Relaxed structures from a DFT study of these cases:
- an O vacancy with 2 N in place of 2 O beside it near the interface of amorphous HfO2 on amorphous SiO2
- an O vacancy near the interface of amorphous HfO2 on amorphous SiO2

They can include metastable forms and reference structures, such as a clean host or a free molecule. Learned potentials proposed many of the starting structures, and made any amorphous part.

A periodic cell (Hf40N2O147Si35, charge +1, net moment 1 μB), relaxed in HSE06:
224
Lattice="11 0 0 0 11 0 0 0 24.3671" pbc="T T T"
O 6.993 3.655 0.101
Hf 7.996 7.364 0.096
Si 7.982 2.359 0.172
Hf 3.206 10.745 0.275
O 0.716 8.638 0.444
O 1.118 3.285 0.56
O 7.044 1.22 0.936
Hf 4.297 7.608 0.911
O 9.297 2.818 1.047
Hf 10.579 4.703 1.122
O 6.215 8.051 1.242
Hf 10.753 10.242 1.207
O 1.492 0.267 1.326
O 8.693 5.785 1.347
O 9.002 8.701 1.413
Hf 7.292 10.085 1.506
O 3.929 0.856 1.88
O 3.332 9.263 1.937
O 9.122 0.181 1.998
Hf 2.224 2.167 2.055
O 0.573 6.006 2.313
O 4.239 3.318 2.378
O 3.412 6.714 2.482
Hf 5.68 1.919 2.635
O 7.404 2.966 2.945
O 5.812 10.783 2.913
O 0.295 1.818 3.044
Hf 7.825 4.949 3.038
O 0.213 9.127 2.952
Hf 9.298 1.948 3.091
O 9.814 4.202 3.19
O 1.883 3.802 3.287
Hf 1.685 7.702 3.262
O 7.618 9.265 3.356
Hf 3.842 4.946 3.534
O 5.896 5.46 3.498
Hf 9.371 8.323 3.491
Hf 3.698 10.505 3.532
O 2.585 1.115 3.955
O 8.247 6.682 4.086
Hf 0.386 5.104 4.3
O 8.242 0.657 4.383
O 10.938 7.184 4.525
O 5.403 1.675 4.602
O 2.218 6.084 4.632
O 2.769 8.832 4.553
Hf 6.684 10.242 4.851
Hf 1.126 2.077 5.004
O 9.974 2.432 5.208
O 3.942 3.931 5.297
O 7.574 4.478 5.317
O 4.673 10.266 5.263
Hf 6.603 6.341 5.421
O 6.166 8.31 5.406
O 9.256 9.011 5.423
O 0.268 0.282 5.601
O 1.321 3.95 5.736
O 4.558 6.391 5.65
O 10.139 5.355 5.956
Hf 9.221 0.492 6.134
Hf 4.199 8.44 6.158
Hf 4.451 2.195 6.282
Hf 9.911 7.357 6.399
Hf 8.989 3.761 6.491
Hf 2.842 5.252 6.545
O 2.425 1.588 6.654
O 7.35 10.751 6.713
O 7.983 6.719 7.033
O 0.512 8.373 7.12
O 8.418 1.954 7.23
Hf 0.976 10.412 7.205
O 5.95 2.887 7.513
O 2.797 9.617 7.508
O 4.889 0.625 7.59
O 1.218 5.801 7.748
O 3.428 6.975 7.701
O 9.988 10.531 7.8
O 3.477 3.776 7.902
O 5.181 8.888 7.911
O 0.185 3.15 7.966
Hf 6.817 1.031 8.255
O 8.954 4.434 8.393
O 5.745 5.799 8.482
Hf 1.945 2.41 8.617
Hf 1.749 7.691 8.63
O 1.067 0.562 8.849
Hf 10.98 4.747 9.094
Hf 7.87 6.095 9.052
O 9.901 6.737 9.081
Hf 4.099 10.486 9.069
Hf 5.268 3.929 9.187
Hf 5 7.547 9.268
O 3.497 1.464 9.596
O 6.146 10.522 9.587
O 8.488 1.075 9.679
O 7.005 7.778 9.707
O 3.271 8.528 9.764
O 0.509 9.052 9.752
Hf 10.24 10.849 9.823
O 6.075 2.246 10.07
O 7.05 4.564 10.179
O 1.225 6.404 10.2
N 1.495 3.688 10.314
Hf 8.093 2.862 10.643
O 9.894 3.803 10.815
Hf 10.507 7.662 10.835
O 9.188 9.313 10.757
N 3.902 4.14 10.907
Hf 7.154 9.448 10.98
O 10.782 1.001 11.294
O 5.197 8.482 11.284
O 4.057 10.793 11.307
Hf 4.127 1.935 11.502
O 8.844 6.591 11.502
Hf 2.214 5.366 11.743
Hf 0.345 2.775 11.795
Si 4.262 9.464 12.216
O 7.279 10.938 12.218
O 0.683 7.019 12.439
O 2.351 1.871 12.488
O 7.925 2.447 12.503
O 5.457 1.742 12.916
O 7.298 8.164 12.867
O 2.861 9.014 12.878
O 1.027 4.39 13.032
Si 8.393 6.932 13.01
Si 6.994 1.252 13.103
O 3.454 6.137 13.114
O 5.252 9.718 13.5
O 9.632 7.625 13.785
O 7.775 5.74 13.882
Si 1.728 1.453 13.963
O 0.377 2.359 13.967
Si 0.188 7.174 13.992
O 1.389 10.889 13.988
Si 6.291 8.651 14.118
Si 2.095 9.463 14.249
O 9.578 4.009 14.492
Si 4.349 6.139 14.453
O 5.507 7.301 14.482
O 7.407 0.939 14.629
Si 0.211 4.181 14.584
O 4.965 4.64 14.619
O 0.969 8.405 14.654
O 0.338 5.841 14.831
O 2.804 1.857 15.056
Si 8.335 4.826 15.118
O 7.281 9.352 15.182
O 3.145 9.578 15.451
O 7.156 3.889 15.717
Si 7.816 10.824 15.704
Si 5.553 3.896 15.946
O 3.563 6.429 15.853
O 0.7 3.782 16.079
O 9.39 10.94 16.104
O 5.009 2.394 16.208
O 8.816 5.798 16.322
Si 3.504 1.9 16.513
O 0.499 1.292 16.969
Si 3.474 9.912 16.986
O 7.096 0.111 17.109
O 3.354 0.487 17.239
O 4.973 4.699 17.237
Si 1.03 2.812 17.312
Si 4.241 6.143 17.306
O 5.015 9.617 17.259
Si 10.114 0.567 17.425
O 2.638 2.876 17.463
O 5.466 7.13 17.635
Si 8.974 5.739 17.926
O 2.571 9.024 17.968
Si 6.25 10.182 18.095
O 9.261 1.706 18.213
O 8.947 4.221 18.423
O 3.135 6.434 18.446
O 10.281 6.545 18.415
O 10.343 10.417 18.54
O 7.054 8.889 18.636
O 0.337 3.235 18.713
O 7.741 6.386 18.684
Si 6.524 7.374 18.816
Si 9.764 3.006 19.045
Si 2.648 7.855 19.084
O 5.898 0.086 19.38
O 1.208 7.665 19.708
Si 10.684 7.213 19.827
Si 9.843 10.138 20.058
O 9.832 8.536 20.226
O 5.907 7.075 20.275
O 3.653 8.354 20.269
O 8.37 10.722 20.364
Si 6.921 0.395 20.587
O 9.513 2.869 20.643
O 7.074 1.985 20.755
O 10.476 6.138 21.034
O 10.867 10.874 21.093
Si 4.674 7.512 21.207
Si 8.2 2.789 21.585
O 3.844 6.244 21.76
O 6.24 10.834 21.929
O 7.644 4.25 21.975
O 5.32 8.409 22.411
O 0.996 7.524 22.508
Si 0.376 0.308 22.554
O 0.934 1.847 22.574
Si 10.635 6.581 22.588
O 2.516 4.093 22.805
O 5.106 4.187 22.755
Si 3.792 5.116 22.93
O 1.684 10.276 22.92
O 8.444 2.019 23.014
Si 6.048 9.717 23.039
O 9.37 7.423 23.09
Si 6.606 4.588 23.176
Si 1.872 2.79 23.519
Si 1.557 8.661 23.463
O 6.726 6.119 23.593
O 10.796 5.377 23.664
O 10.369 10.978 23.741
O 7.441 9.37 23.811
O 3.12 8.619 23.884
O 2.978 1.794 24.176
O 3.86 5.916 24.328
O 5.158 10.309 24.267

A periodic cell (Hf40N2O147Si35), relaxed in HSE06:
224
Lattice="11 0 0 0 11 0 0 0 24.3671" pbc="T T T"
O 6.989 3.716 0.034
Hf 8.033 7.37 0.135
Si 7.945 2.407 0.159
Hf 3.321 10.792 0.209
O 1.177 3.271 0.549
O 0.763 8.775 0.534
O 6.99 1.302 0.924
Hf 4.325 7.627 0.882
O 9.263 2.844 1.04
Hf 10.586 4.644 1.131
O 1.657 0.259 1.244
O 6.238 8.029 1.184
O 9.03 8.745 1.372
Hf 10.808 10.445 1.361
O 8.722 5.874 1.506
Hf 7.247 10.109 1.453
O 8.978 0.167 1.945
O 3.976 0.924 1.87
O 3.451 9.301 1.876
Hf 2.19 2.088 2.054
O 0.681 5.861 2.266
O 4.185 3.425 2.529
O 3.468 6.731 2.468
Hf 5.64 1.987 2.699
O 0.136 1.378 2.789
O 5.829 10.805 2.917
O 7.366 3.051 2.978
O 0.209 9.156 2.966
Hf 9.234 1.909 3.053
O 9.828 4.134 3.194
Hf 7.923 4.997 3.24
Hf 1.661 7.667 3.213
O 7.53 9.127 3.26
O 1.498 3.424 3.414
Hf 9.348 8.302 3.363
Hf 3.729 10.473 3.5
Hf 4.053 5.123 3.674
O 6.014 5.547 3.668
O 2.51 0.999 3.903
O 8.164 0.622 4.32
Hf 0.423 4.995 4.288
O 8.389 6.702 4.336
O 10.952 7.129 4.35
O 2.77 8.768 4.473
O 5.304 1.684 4.623
O 2.223 5.989 4.576
Hf 6.687 10.092 4.795
Hf 1.16 1.996 5.027
O 10.042 2.32 5.114
O 4.701 10.158 5.21
O 3.929 3.909 5.321
O 9.285 9.137 5.254
O 7.692 4.459 5.449
O 6.173 8.185 5.476
O 4.489 6.326 5.582
O 0.312 0.179 5.684
Hf 6.576 6.236 5.743
O 1.31 3.903 5.81
Hf 9.242 0.353 5.994
O 10.213 5.325 5.95
Hf 9.861 7.329 6.145
Hf 4.172 8.374 6.166
Hf 4.439 2.198 6.355
O 2.44 1.639 6.637
Hf 9.16 3.639 6.559
Hf 2.786 5.172 6.567
O 7.332 10.643 6.643
O 8.114 6.878 7.043
O 8.436 1.839 7.093
O 0.442 8.159 7.076
Hf 0.818 10.199 7.303
O 2.73 9.624 7.442
O 4.887 0.524 7.519
O 5.983 2.782 7.607
O 3.273 6.978 7.554
O 9.794 10.438 7.768
O 3.489 3.686 7.889
O 1.243 5.632 7.95
O 5.089 8.742 7.948
O 0.074 3.114 7.993
O 5.941 5.77 7.96
Hf 6.828 0.91 8.107
O 8.908 4.378 8.39
Hf 1.88 2.343 8.613
Hf 1.667 7.545 8.674
O 0.872 0.575 8.754
Hf 7.885 6.13 8.93
Hf 4.071 10.303 8.948
Hf 5.226 4.119 9.119
Hf 10.904 4.691 9.211
O 9.859 6.602 9.251
Hf 4.841 7.276 9.413
O 3.357 1.252 9.545
O 8.32 1.24 9.637
O 0.422 9.083 9.559
O 6.11 10.533 9.604
O 3.193 8.445 9.729
Hf 10.079 10.942 9.75
O 6.894 7.63 9.779
O 7.014 4.667 10.09
N 4.032 5.48 10.154
N 1.52 3.667 10.322
O 5.664 2.544 10.373
O 1.117 6.473 10.415
O 9.061 9.37 10.642
Hf 7.978 2.972 10.66
O 9.814 3.783 10.884
Hf 10.421 7.786 10.859
Hf 7.049 9.361 10.978
O 10.727 1.068 11.169
O 5.127 8.334 11.312
O 3.928 10.564 11.305
Hf 4.197 1.554 11.435
Hf 2.443 5.317 11.419
O 8.928 6.73 11.781
Hf 0.328 2.79 11.877
O 7.284 10.898 12.163
Si 4.186 9.27 12.25
O 2.51 2.105 12.396
O 7.781 2.456 12.5
O 0.375 7.746 12.568
O 5.387 1.503 12.985
O 7.232 8.221 12.954
O 2.892 8.689 13.009
Si 6.968 1.176 13.088
O 0.889 4.484 13.054
O 3.407 5.888 13.111
Si 8.367 7.056 13.234
O 5.184 9.709 13.473
Si 1.907 1.518 13.839
O 0.399 1.993 13.755
O 2.044 10.93 13.822
O 7.688 5.829 14.026
Si 0.029 7.622 14.129
O 9.42 7.788 14.224
Si 6.171 8.643 14.167
Si 2.243 9.431 14.317
Si 4.294 6.039 14.431
O 5.371 7.283 14.428
O 9.632 4.232 14.484
O 7.457 0.882 14.594
Si 0.219 4.652 14.55
O 5.028 4.606 14.672
O 0.408 6.234 14.838
O 0.859 8.805 14.839
O 2.826 2.123 14.987
Si 8.325 4.881 15.186
O 7.084 9.346 15.297
O 3.269 9.377 15.552
O 7.203 3.871 15.788
O 3.532 6.345 15.849
Si 7.696 10.812 15.753
O 0.747 3.925 15.895
Si 5.592 3.905 16.023
O 9.246 10.876 16.243
O 4.993 2.427 16.316
O 8.835 5.796 16.417
Si 3.447 1.992 16.464
O 0.347 1.43 16.839
O 3.197 0.523 17.047
O 6.86 0.223 17.062
Si 3.367 9.939 17.054
Si 0.94 2.936 17.154
O 5.03 4.755 17.296
Si 4.299 6.208 17.275
Si 10.051 0.639 17.435
O 2.537 2.92 17.426
O 5.563 7.199 17.472
O 4.825 9.675 17.616
Si 8.95 5.78 18.018
O 2.372 9.13 18.025
O 9.178 1.772 18.216
Si 6.169 10.306 18.171
O 3.242 6.594 18.432
O 0.217 3.399 18.53
O 10.309 6.505 18.482
O 8.781 4.287 18.574
O 7.054 9.024 18.596
O 10.42 10.57 18.596
O 7.78 6.567 18.728
Si 6.519 7.505 18.734
Si 9.707 3.072 19.03
Si 2.627 7.947 19.104
O 5.92 0.213 19.465
O 1.246 7.589 19.776
Si 10.704 7.221 19.873
O 5.819 7.19 20.149
Si 9.89 10.198 20.086
O 9.892 8.589 20.192
O 3.602 8.495 20.29
O 8.402 10.756 20.374
Si 6.985 0.478 20.635
O 9.604 2.889 20.645
O 7.155 2.065 20.761
O 10.479 6.176 21.095
Si 4.647 7.613 21.16
O 10.866 10.9 21.175
Si 8.288 2.851 21.594
O 3.843 6.329 21.715
O 7.737 4.321 21.948
O 6.312 10.929 21.985
O 5.354 8.489 22.343
Si 0.416 0.36 22.614
O 0.987 1.894 22.559
O 5.156 4.276 22.63
Si 10.65 6.612 22.648
O 1.012 7.547 22.617
O 2.559 4.139 22.777
Si 3.829 5.176 22.867
O 1.718 10.316 22.927
O 8.479 2.066 23.016
Si 6.128 9.738 23.02
Si 6.648 4.655 23.108
O 9.398 7.47 23.121
Si 1.949 2.82 23.496
O 6.777 6.176 23.537
Si 1.565 8.726 23.535
O 10.762 5.374 23.694
O 10.448 0.095 23.845
O 7.507 9.361 23.773
O 3.158 8.663 23.858
O 3.082 1.819 24.087
O 3.906 5.945 24.275
O 5.286 10.306 24.3

A periodic cell (Hf40N2O147Si35, charge -1, net moment 1 μB), relaxed in HSE06:
224
Lattice="11 0 0 0 11 0 0 0 24.3671" pbc="T T T"
O 6.987 3.71 0.041
Si 7.95 2.404 0.174
Hf 8.037 7.361 0.167
Hf 3.325 10.804 0.202
O 1.197 3.269 0.548
O 0.773 8.791 0.546
O 6.988 1.296 0.92
Hf 4.324 7.642 0.885
O 9.267 2.838 1.052
O 1.657 0.287 1.219
Hf 10.581 4.637 1.151
O 6.241 8.026 1.2
O 9.025 8.735 1.394
Hf 10.815 10.466 1.381
O 8.725 5.851 1.511
Hf 7.251 10.106 1.474
O 3.978 0.933 1.859
O 3.46 9.319 1.865
O 8.975 0.169 1.954
Hf 2.197 2.102 2.069
O 0.672 5.865 2.272
O 4.17 3.43 2.519
O 3.466 6.742 2.46
Hf 5.638 1.995 2.694
O 0.129 1.358 2.788
O 5.838 10.815 2.92
O 7.372 3.041 2.983
O 0.21 9.164 2.972
Hf 9.233 1.903 3.086
O 9.834 4.125 3.209
Hf 1.656 7.667 3.22
Hf 7.926 4.992 3.28
O 7.535 9.14 3.283
O 1.479 3.423 3.412
Hf 9.349 8.313 3.396
Hf 3.741 10.483 3.499
Hf 4.056 5.134 3.681
O 6.018 5.541 3.667
O 2.502 0.997 3.893
O 8.182 0.612 4.346
Hf 0.422 5.001 4.305
O 8.405 6.707 4.342
O 10.96 7.139 4.372
O 2.776 8.784 4.451
O 5.293 1.694 4.603
O 2.223 5.996 4.564
Hf 6.692 10.098 4.835
Hf 1.158 1.988 5.04
O 10.042 2.316 5.13
O 4.708 10.171 5.207
O 3.912 3.913 5.299
O 9.29 9.133 5.285
O 7.717 4.467 5.449
O 6.181 8.181 5.477
O 4.498 6.319 5.578
O 0.313 0.174 5.709
O 1.311 3.909 5.803
Hf 6.577 6.233 5.782
Hf 9.237 0.348 6.047
O 10.221 5.332 5.978
Hf 9.873 7.331 6.182
Hf 4.161 8.383 6.157
Hf 4.443 2.218 6.35
O 2.442 1.651 6.615
Hf 9.185 3.631 6.594
Hf 2.786 5.176 6.579
O 7.323 10.674 6.674
O 8.43 1.85 7.118
O 8.125 6.867 7.068
O 0.471 8.118 7.11
Hf 0.837 10.159 7.31
O 2.774 9.701 7.386
O 4.905 0.561 7.513
O 3.211 7.023 7.481
O 5.976 2.853 7.552
O 9.809 10.389 7.778
O 3.483 3.684 7.87
O 5.097 8.748 7.912
O 0.038 3.106 7.951
O 1.263 5.582 7.976
O 5.949 5.778 7.955
Hf 6.806 0.985 8.166
O 8.858 4.318 8.442
Hf 1.865 2.333 8.597
Hf 1.683 7.477 8.744
O 0.879 0.551 8.754
Hf 4.078 10.327 8.935
Hf 7.863 6.09 8.95
Hf 5.193 4.071 9.164
Hf 10.898 4.657 9.237
O 9.844 6.554 9.268
Hf 4.881 7.321 9.393
O 3.37 1.27 9.489
O 8.396 1.189 9.632
O 0.443 9.022 9.575
O 6.13 10.498 9.569
O 3.207 8.48 9.687
O 6.926 7.614 9.81
Hf 10.096 10.901 9.766
N 3.993 5.59 10.023
O 5.882 2.33 10.142
O 6.954 4.658 10.143
N 1.47 3.596 10.284
O 1.115 6.382 10.455
Hf 7.992 2.949 10.611
O 9.081 9.332 10.66
O 9.824 3.763 10.891
Hf 10.435 7.735 10.879
Hf 7.065 9.376 10.961
O 10.737 1.004 11.201
O 5.134 8.393 11.295
O 3.916 10.633 11.271
Hf 4.204 1.695 11.355
Hf 2.573 5.163 11.358
O 8.95 6.702 11.836
Hf 0.322 2.742 11.882
Si 4.182 9.345 12.213
O 7.281 10.907 12.158
O 2.457 2.011 12.375
O 7.822 2.456 12.465
O 0.373 7.793 12.587
O 5.401 1.602 12.902
Si 6.962 1.207 13.047
O 7.241 8.235 12.957
O 2.91 8.725 12.992
O 0.889 4.415 13.07
O 3.438 5.86 13.063
Si 8.374 7.074 13.269
O 5.182 9.757 13.453
Si 1.887 1.493 13.839
O 0.37 1.945 13.774
O 2.046 10.914 13.948
O 7.684 5.861 14.077
Si 0.037 7.613 14.139
Si 6.152 8.669 14.136
O 9.429 7.808 14.258
Si 2.276 9.396 14.34
Si 4.301 6.043 14.39
O 5.351 7.309 14.39
O 9.608 4.207 14.481
Si 0.203 4.616 14.537
O 7.402 0.913 14.576
O 5.054 4.625 14.662
O 0.387 6.201 14.813
O 0.909 8.745 14.882
O 2.809 2.177 14.955
Si 8.326 4.877 15.199
O 7.05 9.369 15.287
O 3.318 9.309 15.571
Si 7.641 10.843 15.734
O 7.199 3.877 15.814
O 3.526 6.342 15.808
O 0.711 3.917 15.911
Si 5.585 3.921 16.019
O 9.185 10.906 16.249
O 4.973 2.449 16.307
Si 3.426 2.003 16.424
O 8.869 5.768 16.434
O 0.315 1.421 16.853
O 6.787 0.249 17.038
O 3.192 0.515 16.965
Si 3.356 9.934 17.049
Si 0.917 2.924 17.156
Si 4.293 6.234 17.234
O 5.015 4.777 17.288
Si 10.01 0.644 17.44
O 2.515 2.894 17.424
O 5.563 7.223 17.421
O 4.781 9.687 17.702
Si 8.949 5.779 18.032
O 2.333 9.162 18.027
O 9.151 1.781 18.236
Si 6.15 10.329 18.175
O 3.242 6.637 18.392
O 0.205 3.391 18.54
O 10.303 6.505 18.506
O 8.769 4.299 18.622
O 7.056 9.047 18.561
O 10.381 10.567 18.594
O 7.768 6.588 18.698
Si 6.51 7.53 18.691
Si 9.697 3.075 19.05
Si 2.616 7.97 19.093
O 5.933 0.233 19.476
O 1.25 7.578 19.779
Si 10.707 7.219 19.892
O 5.8 7.217 20.103
Si 9.885 10.199 20.095
O 9.901 8.592 20.21
O 3.586 8.507 20.289
O 8.397 10.747 20.398
Si 6.989 0.483 20.655
O 9.611 2.886 20.664
O 7.162 2.07 20.778
O 10.482 6.176 21.114
Si 4.645 7.624 21.141
O 10.866 10.914 21.172
Si 8.295 2.856 21.614
O 3.856 6.328 21.694
O 7.741 4.325 21.962
O 6.31 10.933 22
O 5.366 8.49 22.321
Si 0.41 0.364 22.62
O 0.981 1.898 22.564
O 5.159 4.283 22.634
O 1.006 7.549 22.633
Si 10.65 6.607 22.671
O 2.562 4.145 22.768
Si 3.831 5.186 22.859
O 1.711 10.318 22.919
O 8.487 2.068 23.03
Si 6.135 9.73 23.026
Si 6.65 4.657 23.123
O 9.395 7.461 23.14
Si 1.961 2.82 23.491
Si 1.564 8.734 23.542
O 6.775 6.177 23.552
O 10.766 5.365 23.706
O 10.442 0.089 23.848
O 3.159 8.671 23.849
O 7.509 9.352 23.781
O 3.109 1.814 24.037
O 3.901 5.965 24.26
O 5.284 10.288 24.301

A periodic cell (Hf40N2O147Si35, charge -2), relaxed in HSE06:
224
Lattice="11 0 0 0 11 0 0 0 24.3671" pbc="T T T"
O 6.979 3.688 0.033
Si 7.941 2.379 0.174
Hf 8.041 7.328 0.183
Hf 3.33 10.798 0.178
O 1.224 3.228 0.536
O 0.768 8.77 0.536
O 6.974 1.273 0.906
Hf 4.321 7.633 0.877
O 9.263 2.81 1.041
Hf 10.569 4.607 1.15
O 1.649 0.274 1.167
O 6.242 8 1.202
O 9.019 8.705 1.402
Hf 10.807 10.449 1.374
O 8.732 5.804 1.495
Hf 7.243 10.083 1.479
O 3.957 0.927 1.845
O 3.465 9.307 1.845
O 8.961 0.147 1.943
Hf 2.161 2.064 2.087
O 0.665 5.83 2.262
O 3.464 6.728 2.441
O 4.163 3.419 2.518
O 0.115 1.305 2.739
Hf 5.625 1.984 2.692
O 5.83 10.805 2.907
O 7.374 3.007 2.978
O 0.212 9.146 2.961
Hf 9.231 1.873 3.096
O 9.835 4.088 3.204
Hf 1.652 7.639 3.211
Hf 7.929 4.962 3.305
O 7.538 9.139 3.295
O 1.448 3.373 3.42
Hf 9.351 8.306 3.415
Hf 3.736 10.462 3.488
O 6.026 5.522 3.649
Hf 4.065 5.125 3.68
O 2.475 0.955 3.89
Hf 0.42 4.971 4.304
O 8.418 6.692 4.321
O 8.2 0.585 4.353
O 10.969 7.119 4.371
O 2.777 8.766 4.422
O 2.223 5.969 4.536
O 5.291 1.683 4.597
Hf 6.684 10.096 4.848
Hf 1.169 1.956 5.083
O 10.056 2.285 5.129
O 4.7 10.165 5.193
O 3.916 3.9 5.286
O 9.317 9.112 5.301
O 7.732 4.457 5.444
O 6.184 8.172 5.465
O 4.504 6.306 5.555
O 0.328 0.147 5.763
O 1.318 3.894 5.796
Hf 6.579 6.227 5.799
O 10.226 5.308 5.975
Hf 9.246 0.309 6.071
Hf 4.151 8.377 6.144
Hf 9.904 7.307 6.198
Hf 4.457 2.223 6.364
O 2.46 1.649 6.62
Hf 9.208 3.599 6.617
Hf 2.787 5.163 6.576
O 7.326 10.657 6.674
O 8.428 1.829 7.112
O 8.145 6.854 7.056
O 0.487 8.07 7.141
O 3.141 7.046 7.388
O 2.794 9.742 7.36
Hf 0.841 10.102 7.367
O 4.927 0.556 7.502
O 5.973 2.86 7.559
O 9.801 10.36 7.806
O 0.018 3.09 7.926
O 3.482 3.67 7.853
O 5.954 5.83 7.923
O 5.097 8.736 7.884
O 1.275 5.526 7.977
Hf 6.804 1 8.187
O 8.829 4.273 8.461
Hf 1.862 2.322 8.612
O 0.875 0.535 8.782
Hf 1.724 7.4 8.801
Hf 7.84 6.058 8.931
Hf 4.086 10.332 8.933
Hf 5.124 4.04 9.228
Hf 10.893 4.642 9.253
O 9.815 6.524 9.258
Hf 4.923 7.344 9.379
O 3.376 1.258 9.466
O 6.156 10.463 9.545
O 8.427 1.182 9.634
O 0.475 8.969 9.569
O 3.233 8.491 9.657
O 6.966 7.598 9.825
Hf 10.093 10.898 9.793
N 3.914 5.675 9.901
O 5.941 2.247 10.084
O 6.903 4.653 10.148
N 1.411 3.542 10.277
O 1.076 6.301 10.445
Hf 7.976 2.951 10.592
O 9.105 9.311 10.671
O 9.803 3.761 10.905
Hf 10.453 7.683 10.868
Hf 7.088 9.371 10.951
O 10.729 0.977 11.244
O 3.922 10.636 11.237
Hf 4.206 1.782 11.321
Hf 2.715 4.981 11.316
O 5.157 8.393 11.289
Hf 0.292 2.736 11.899
O 8.971 6.672 11.859
Si 4.19 9.361 12.181
O 7.28 10.902 12.156
O 2.45 2.029 12.374
O 7.826 2.45 12.452
O 0.381 7.784 12.583
O 5.396 1.626 12.879
Si 6.948 1.211 13.027
O 3.489 5.799 13.027
O 7.256 8.226 12.956
O 2.927 8.718 12.969
O 0.872 4.372 13.109
Si 8.387 7.067 13.277
O 5.183 9.756 13.44
Si 1.895 1.488 13.83
O 0.367 1.897 13.79
O 2.104 10.914 13.953
O 7.689 5.86 14.094
Si 0.05 7.604 14.132
Si 6.15 8.664 14.114
O 9.441 7.804 14.268
Si 2.299 9.385 14.318
Si 4.323 6.019 14.362
O 5.356 7.298 14.372
O 9.604 4.193 14.524
O 7.374 0.917 14.568
Si 0.2 4.607 14.561
O 5.084 4.611 14.669
O 0.387 6.196 14.826
O 0.927 8.743 14.865
O 2.803 2.188 14.956
Si 8.322 4.876 15.218
O 7.039 9.365 15.277
O 3.329 9.273 15.564
Si 7.622 10.842 15.716
O 7.206 3.871 15.847
O 3.539 6.321 15.781
O 0.705 3.917 15.945
Si 5.59 3.906 16.029
O 9.167 10.91 16.236
O 4.974 2.434 16.313
Si 3.426 1.99 16.415
O 8.854 5.781 16.45
O 3.203 0.494 16.94
O 0.309 1.404 16.859
O 6.773 0.234 17.031
Si 3.357 9.913 17.032
Si 0.919 2.903 17.169
Si 4.296 6.223 17.21
O 5 4.759 17.294
Si 9.997 0.631 17.431
O 2.516 2.861 17.436
O 5.582 7.195 17.401
O 4.773 9.658 17.706
Si 8.95 5.77 18.043
O 2.324 9.16 18.02
O 9.145 1.766 18.238
Si 6.145 10.306 18.166
O 3.247 6.644 18.366
O 10.308 6.492 18.509
O 7.057 9.027 18.548
O 0.211 3.359 18.561
O 8.779 4.285 18.622
O 10.36 10.542 18.578
O 7.773 6.572 18.728
Si 6.511 7.51 18.682
Si 9.697 3.056 19.055
Si 2.616 7.965 19.081
O 5.927 0.205 19.472
O 1.256 7.56 19.772
Si 10.713 7.203 19.897
O 5.783 7.201 20.084
Si 9.879 10.182 20.086
O 9.908 8.576 20.213
O 3.58 8.499 20.282
O 8.388 10.721 20.39
Si 6.982 0.458 20.652
O 9.601 2.866 20.667
O 7.155 2.045 20.771
O 10.485 6.157 21.113
Si 4.637 7.608 21.132
O 10.857 10.909 21.152
Si 8.283 2.833 21.613
O 3.847 6.309 21.675
O 7.73 4.304 21.954
O 6.31 10.906 21.997
O 5.369 8.466 22.308
Si 0.4 0.342 22.611
O 0.963 1.879 22.556
O 5.154 4.271 22.624
O 1.006 7.522 22.63
Si 10.652 6.577 22.676
O 2.559 4.124 22.752
Si 3.822 5.17 22.848
O 1.695 10.29 22.894
O 8.474 2.044 23.025
Si 6.141 9.7 23.025
Si 6.643 4.64 23.121
O 9.395 7.424 23.148
Si 1.973 2.785 23.472
O 6.772 6.16 23.548
Si 1.56 8.716 23.535
O 10.774 5.327 23.697
O 10.425 0.056 23.831
O 3.157 8.657 23.83
O 7.514 9.32 23.775
O 3.141 1.764 23.935
O 3.892 5.957 24.242
O 5.288 10.253 24.297
